- gas-phase dissociative electron attachment e⁻ + In(iPr)3 → In(iPr)2 + iPr⁻: B2GP-PLYP-D3(BJ)//ωB97X-D3(BJ) (remark: not checked against measurements) thermochemical threshold energy at 0 K 2.53 eV
- the gas-phase ion-pair formation e⁻ + NEtMe2 → (CH3)2NCHCH3⁺ + H⁻ + e⁻, parent molecule: ethyldimethylamine: B2GP-PLYP-D3(BJ)//ωB97X-D3(BJ) (remark: not checked against measurements) thermochemical threshold energy at 0 K 8.33 eV
- gas-phase electron-impact dissociative ionization e + SbH2F → SbH2⁺ + F + 2e: PBE0-D3(BJ)//ωB97X-D3(BJ) (remark: not checked against measurements) thermochemical threshold energy at 0 K 12.92 eV
- gas-phase ion-pair formation e⁻ + WCpH2 → WH2⁺ (rearranged) + Cp⁻ + e⁻: PBE0-D3(BJ)//ωB97X-D3(BJ) (remark: not checked against measurements; a ground state's spin is unsure) thermochemical threshold energy at 0 K 10.77 eV
- the gas-phase dissociative electron attachment e⁻ + EtC≡CEt → CH3CH2CCCH2CH2⁻ + H, parent molecule: 3-hexyne: B2GP-PLYP-D3(BJ)//ωB97X-D3(BJ) (remark: not checked against measurements) thermochemical threshold energy at 0 K 4.16 eV
- the gas-phase dissociative electron attachment e⁻ + GaClI2 → GaI2⁻ + Cl: PBE0-D3(BJ)//ωB97X-D3(BJ) (remark: not checked against measurements) thermochemical threshold energy at 0 K 0.83 eV
- the gas-phase dissociative ionization e⁻ + SiF(OH) → Si(OH) + F⁺ + 2 e⁻: PBE0-D3(BJ)//ωB97X-D3(BJ) (remark: not checked against measurements) thermochemical threshold energy at 0 K 23.74 eV
- formation of rearranged ZrCl2(NSi2H6)⁻ and neutral Cl by DEA to ZrCl3(NSi2H6) in the gas phase: B2GP-PLYP-D3(BJ)//ωB97X-D3(BJ) (remark: not checked against measurements) thermochemical threshold energy at 0 K 3.76 eV
- gas-phase dissociative ionization e⁻ + ZrCl3(StBu) → ZrCl2(StBu) + Cl⁺ + 2 e⁻: PBE0-D3(BJ)//ωB97X-D3(BJ) (remark: not checked against measurements) thermochemical threshold energy at 0 K 17.94 eV
- reaction SnF(OH)(g) + e⁻ → SnF⁺(g) + OH⁻(g) + e⁻: CCSD(T)//ωB97X-D3(BJ) (remark: not checked against measurements) thermochemical threshold energy at 0 K 9.63 eV
- gas-phase dissociative ionization e⁻ + BMe2(NH2) → BMe(NH2)⁺ + CH3 + 2 e⁻: r²SCAN-D4//ωB97X-D3(BJ) (remark: not checked against measurements) thermochemical threshold energy at 0 K 10.28 eV
- gas-phase dissociative ionization e⁻ + ZrCl(OEt) → Zr(OEt)⁺ + Cl + 2 e⁻: ωB97M-V//ωB97X-D3(BJ) (remark: not checked against measurements; a ground state's spin is unsure) thermochemical threshold energy at 0 K 11.03 eV